Simulation summary

compound, space group, theory, calculated band gap [eV]
Ag3CrF6, R-3c, HSE06, 3.54